First-principles data

Within r²SCAN+rVV10, K2Bi8S13 (C2/m) is found to have a shortest Bi–S bond length of 2.59 angstrom and a shortest K–S bond length of 3.19 angstrom.
Within r2SCAN, Pt2TlSn (Pmmn) is found to have a shortest Pt–Sn bond length of 2.70 angstrom and a shortest Pt–Tl bond length of 2.86 angstrom.
Cs3K3HgF8 (R-3m) was studied in r2SCAN, where its F 2p orbital occupancy per atom equals 5.8 and its normalized first moment of the occupied F 2p projected density of states about the VBM equals -1.29 eV.
Within r2SCAN, Zr5Pb3Te (P63/mcm) is found to have a principal component of the electric field gradient at the lead site of 20.4 ×10²¹ V/m², an asymmetry parameter of the electric field gradient at Pb of 0.40, a principal component of the electric field gradient at the tellurium site of 2.95 ×10²¹ V/m² and an asymmetry parameter of the electric field gradient at Te of 0.00.
Within r2SCAN, La3Co4 (Immm) is found to have a modulus of rigidity (G) of 17.0 GPa, a Young's modulus of 46.6 GPa, a Poisson coefficient of 0.37, a crystal density of 7.06 g/cm^3, a bulk modulus −V(∂P/∂V) of 56.9 GPa and a Ranganathan–Ostoja-Starzewski anisotropy index of 1.2.
RbPbAs (P63mc) was studied in r²SCAN+rVV10, where its shortest Pb–As bond length equals 2.82 angstrom and its shortest Rb–As bond length equals 3.36 angstrom.
Within r2SCAN, Sm2Al3Ge4 (Cmce) is found to have a Ge 4p orbital occupancy per atom of 2.9 and a band center ε_4p − EF of occupied Ge states of -3.43 eV.
SrAu3In4 (P4/mmm) was studied in r2SCAN, where its real dielectric function ε1(633 nm) equals -7.0 and its ε2 at 633 nm equals 18.
Ba3Mg4Ge4 (Immm) was studied in r2SCAN, where its Ba 5d projected DOS at the Fermi level (states/eV per Ba atom) equals 0.11, its Ge 4s projected DOS at the Fermi level (states/eV per Ge atom) equals 0.008 and its Ge 4p projected DOS at the Fermi level (states/eV per Ge atom) equals 0.075.
HgNbBr6 (C2/m) was studied in HSE06, where its largest unsigned sphere-projected magnetic moment among niobium sites equals 0.62 μB.
SrPt2SnSi (P4/nmm) was studied in r2SCAN, where its cell volume per atom equals 20.5 Å³ per atom.
KMnGeF5 (C2/c) was studied in r²SCAN+U, where its Ge 4p orbital occupancy per atom equals 0.9, its normalized first moment of the occupied Ge 4p projected density of states about the VBM equals -4.75 eV, its F 2p orbital occupancy per atom equals 5.7 and its normalized first moment of the occupied F 2p projected density of states about the VBM equals -4.12 eV.
Within r2SCAN, Sc2Mg2Ag2AuTl (P-4m2) is found to have a calculated electronic band gap Eg with SOC included of 0.00 eV.
SrCoPuO5 (C2/c) was studied in r²SCAN+U shifted to the HSE06 gap, where its refractive index along the b axis at 589 nm equals 2.40, its refractive index at 589 nm for light polarized almost perpendicular to the bc plane equals 2.44 and its principal index of refraction at λ = 589 nm with vibration direction 8° from c equals 2.68.
Within r2SCAN, Sr3Pd6Al2 (Im-3m) is found to have an average Bader charge of Sr of 1.29 e, an average Bader charge of Pd of -1.05 e and an average Bader charge of Al of 1.29 e.
Y2Ni2Ga (Immm) was studied in r2SCAN, where its ρλ figure of merit along the worst transport axis equals 27.3 ×10⁻¹⁶ Ω m².
Within r2SCAN, Ba2Rh3IrSn4 (P-4m2) (remark: metallic, and in good metals electrons carry most of the heat) is found to have a Pugh ratio (K/G) of 3.19, a P-wave velocity VP of 3.81 km s⁻¹, a vt of 1.79 km s⁻¹, a Debye sound velocity vD of 2.02 km s⁻¹, a Debye temperature θD of 210 K and a glass limit of κ_lat of 0.50 W m-1 K-1.
Sr5CrN5 (C2/m) was studied in r2SCAN, where its stiffness matrix element C11 equals 99.8 GPa, its stiffness matrix element C12 equals 32.5 GPa, its stiffness matrix element C13 equals 20.7 GPa, its stiffness matrix element C22 equals 109 GPa, its stiffness matrix element C23 equals 30.5 GPa and its stiffness matrix element C33 equals 73.5 GPa.
Within r2SCAN, SrIrF6·2H2O (P21/c) is found to have an Ir 5d orbital occupancy per atom of 6.4, a normalized first moment of the occupied Ir 5d projected density of states about the VBM of -3.25 eV, an O 2p orbital occupancy per atom of 5.1, a normalized first moment of the occupied O 2p projected density of states about the VBM of -4.70 eV, a H 1s orbital occupancy per atom of 0.3 and a normalized first moment of the occupied H 1s projected density of states about the VBM of -7.83 eV.
Within r2SCAN, CaNi6Ge4 (P-6m2) is found to have a DOS(EF) of 0.43 per eV per atom.
ThNi2Zn (R-3m) was studied in r2SCAN, where its DOS(EF) equals 0.50 per eV per atom.
C8H7N5O2 (P-1) was studied in r²SCAN+rVV10, where its stiffness matrix element C24 equals 5.7 GPa, its stiffness matrix element C25 equals -1.4 GPa, its stiffness matrix element C26 equals 0.0 GPa, its stiffness matrix element C34 equals 11.6 GPa, its stiffness matrix element C35 equals -1.9 GPa and its stiffness matrix element C36 equals -0.9 GPa.
SrCa3Ga4 (P4/mmm) was studied in r2SCAN, where its shortest Ca–Ga bond length equals 3.12 angstrom and its shortest Sr–Ga bond length equals 3.31 angstrom.
Cs2PuI4Br2 (C2/m) was studied in r²SCAN+rVV10, where its energy separation to the next valence band of the same spin equals 0.01 eV.